Computed values

According to LAK, a sheet of 1T-hafnium diselenide (space group P$\bar{3}$m1) (2 layers) has an ionization energy of 5.8 eV.
According to PBE0@PBE, the (010) face of hafnium tin oxide HfSnO$_4$ (space group P2$_1$/m) (5.2 Å film) has an ionization energy of 7.8 eV.
According to DFT-PBE, the (001) surface of CsGaS2-mC16 (space group C2/c) (8.3 Å film) has an ionization energy of 5.2 eV.
According to HSE06@PBE, a sheet of BiSbTe$_3$ (space group R3m) (2 layers) (remark: doubtful) has an ionization energy of 4.9 eV.
According to revPBE, the (111) antifluorite sodium telluride surface (12.3 Å film) has an ionization energy of 4.0 eV.
At the HSE03 level, the (110) surface of ThCl4 (space group I41/amd) (14.9 Å film) shows an ionization energy of 9.0 eV.
At the PBE0@PBE level, a sheet of bismuth telluroiodide (BiTeI) (space group P6$_3$mc) (4 layers) (remark: doubtful) shows an ionization energy of 5.1 eV.
According to PBE0, the (11$\bar{2}$0) 4H-zinc sulphide surface (5.7 Å film) has an ionization energy of 7.2 eV. When ZnS (phase not stated) is measured, the ionisation energy is 7.5 eV (photothreshold).